Computed values

r2SCAN meta-GGA predicts that V2W5 [No. 12] has a V-3d N(EF) per eV per V atom of 0.51 and a W-5d N(EF) per eV per W atom of 0.26.
r2SCAN meta-GGA gives TiTaSnC [No. 187] a Fermi-level density of states of 0.55 per eV per atom.
r2SCAN meta-GGA predicts that Sr2PtZn3Sn4 [No. 115] has an unscreened free-electron (Drude) plasma energy of 4.91 eV, a lowest bare plasma energy over all polarisations of 3.21 eV, a position of the lowest plasmon resonance of 12.16 eV, a solar energy absorption of an opaque layer of 37 %, a light transmittance τv of a 10 nm layer of 24 % and a spectral extent of optical hyperbolicity of 0.00 eV.
r²SCAN+rVV10 shifted to the HSE06 gap gives C20H14F2O3 [No. 2] an energy at which direct absorption first reaches 1 per micrometre of 3.96 eV, a computed excess of the optical onset over the energy gap of 0.01 eV, an energy at which direct absorption first reaches 10 per micrometre of 4.08 eV, a direct absorption coefficient at 589 nm of 0.00 per μm and a maximum theoretical PV efficiency for a 0.5-micrometer-thick absorber (direct absorption only) of 0.0 %.
r²SCAN+U predicts that SrCa3Mn3TiO12 [Amm2] has a first-neighbor distance r(Mn–O) of 1.84 Å, a first-neighbor distance r(Ti–O) of 1.89 Å, a first-neighbor distance r(Ca–O) of 2.57 Å and a first-neighbor distance r(Sr–O) of 2.70 Å.
r²SCAN+U gives V2O3F [No. 63] a V/N of 10.8 Å³/atom.
r2SCAN meta-GGA gives LiNpF6 [No. 225] a V/N of 17.0 Å³/atom.
r2SCAN meta-GGA gives Y3RhO [Cmcm] a formation energy of -1.62 eV per atom.
r2SCAN meta-GGA predicts that La5Sn3O [No. 193] has a bandgap calculated with spin–orbit coupling (SOC) of 0.00 eV.
r2SCAN meta-GGA gives ZnPtTeO6 [No. 102] an average Zn Bader charge of 1.46 e, an average Pt Bader charge of 1.73 e, an average Te Bader charge of 3.35 e and an average O Bader charge of -1.09 e.
r2SCAN meta-GGA predicts that RuCuAl2 [No. 123] has a reflectance (λ = 450 nm) of 41 %, a reflectance (λ = 550 nm) of 49 %, a reflectance (λ = 633 nm) of 57 % and a reflectance (λ = 650 nm) of 56 %.
r²SCAN+U predicts that chromium arsenate [No. 109] has an energy offset ΔE to the next same-spin valence band of 0.13 eV.
r2SCAN meta-GGA predicts that CoPt3Ge4 [No. 6] has a formation energy of -0.39 eV per atom.
r²SCAN+rVV10 shifted to the HSE06 gap gives Cs6ZnS4 [P63mc] a computed excess of the optical onset over the energy gap of 0.21 eV, an energy at which direct absorption first reaches 10 per micrometre of 3.31 eV, a direct absorption coefficient at 589 nm of 0.00 per μm and a maximum theoretical PV efficiency for a 0.5-micrometer-thick absorber (direct absorption only) of 5.9 %.
r²SCAN+rVV10 gives K2Pb3I8 [No. 12] a number of 3p electrons per potassium atom in filled states of 6.0, a DOS-weighted average of E − E_VBM over occupied K 3p states of -12.94 eV, a number of 6s electrons per lead atom in filled states of 2.0, a DOS-weighted average of E − E_VBM over occupied Pb 6s states of -6.69 eV, a number of 6p electrons per lead atom in filled states of 1.6 and a number of 5p electrons per iodine atom in filled states of 5.4.
r2SCAN meta-GGA predicts that Ca2Mg2In2N [No. 141] has an average Ca Bader charge of 1.35 e, an average Mg Bader charge of 1.47 e, an average In Bader charge of -1.69 e and an average N Bader charge of -2.27 e.
r2SCAN meta-GGA gives KCoOsP2 [No. 119] a L* value of 72, an a* value of -5, a CIELAB b* of 2 and a CIE 1976 a,b chroma of 5.
r2SCAN meta-GGA predicts that Sr2PtGa4Sn2 [No. 139] (remark: elastically unstable) has a crystal density of 7.11 g/cm3.
r²SCAN+U predicts that MgCoO3 [P-1] has an elastic tensor component C44 of 99.7 GPa, an elastic tensor component C55 of 94.4 GPa, an elastic tensor component C66 of 105 GPa, an elastic tensor component C14 of 9.2 GPa, an elastic tensor component C15 of 3.1 GPa and an elastic tensor component C16 of -3.3 GPa.
r²SCAN shifted to the HSE06 gap + spin-orbit coupling gives Bi2OS2 [No. 72] a refractive index na at 589 nm of 3.92, a refractive index along the b axis at 589 nm of 5.57 and a refractive index nc at 589 nm of 4.64.
r²SCAN+rVV10 gives Y8PtP3Te4 [No. 166] a Bader volume averaged over Y sites of 15.9 Å^3, a Bader volume averaged over Pt sites of 35.6 Å^3, a Bader volume averaged over P sites of 31.9 Å^3 and a Bader volume averaged over Te sites of 39.6 Å^3.
r2SCAN meta-GGA gives Li2GeSiSe4 [Pmn21] a V/N of 23.8 Å³/atom.
r2SCAN meta-GGA predicts that Ba4Th3PuN8 [No. 166] has a formation energy of -1.32 eV per atom.
r2SCAN meta-GGA predicts that TiPd4Pt [No. 65] has an elastic tensor component C44 of 98.6 GPa, an elastic tensor component C55 of 104 GPa and an elastic tensor component C66 of 109 GPa.